DFT results

With r2SCAN+U, we obtain for K2ScNp3O12 (space group C2/m) an average Bader volume of K of 24.1 Å³, an average Bader volume of Sc of 8.4 Å³, an average Bader volume of Np of 13.8 Å³ and an average Bader volume of O of 17.1 Å³.
With r2SCAN+U+rVV10 shifted to the HSE06 gap, we obtain for K3Tl3MnBr8 (space group R-3m) a n⊥c (λ = 589 nm) of 1.88 and a nc(589 nm) of 1.94.
Calculations on GdThAs2 (space group R-3m) with r2SCAN+rVV10 yield a ΔEf of -1.7 eV atom⁻¹.
Calculations on C4H12Cl4Se2Te (space group P21/c) with r2SCAN+rVV10 shifted to the HSE06 gap yield a calculated absorption onset energy minus bandgap of 0.05 eV, an optical absorption edge at 10 μm⁻¹ (direct transitions only) of 2.43 eV, an optical absorption coefficient for vertical transitions at a wavelength of 589 nm of 0.00 per μm and a theoretical maximum power conversion efficiency of a 0.5 μm thick solar cell from direct absorption of 13.9 %.
Calculations on TiVMn2 (space group Fm-3m) with r2SCAN meta-GGA yield a σ_abs/V for a small spherical nanoparticle in water at λ = 400–700 nm of 12 μm²/μm³ and a σ_abs/V for a small spherical nanoparticle in water at λ = 700–1350 nm of 4.6 μm²/μm³.
Calculations on Ca3Ta2O8 (space group Cmce) with r2SCAN meta-GGA yield an elastic modulus c11 of 148 GPa, an elastic modulus c12 of 64.8 GPa, an elastic modulus c13 of 48.6 GPa, an elastic modulus c22 of 151 GPa, an elastic modulus c23 of 56.8 GPa and an elastic modulus c33 of 142 GPa.
Calculations on Ti4Co3Pd (space group R-3m) with r2SCAN meta-GGA yield a saturation magnetization of 0.23 T and a spin polarization P at the Fermi energy of -10 %.
With r2SCAN meta-GGA, we obtain for Au2ZnSb (space group C2/m) a distance between the nearest gold and zinc atoms of 2.64 angstrom and a distance between the nearest gold and antimony atoms of 2.88 angstrom.